DFT results

With r²SCAN+D3(BJ)-ATM, we obtain for a neutral interstitial O atom in HfRh6Ga [P4/mmm] (32 atoms/cell) a density of states within about 0.4 eV of the Fermi level of 0.710 states/eV per atom.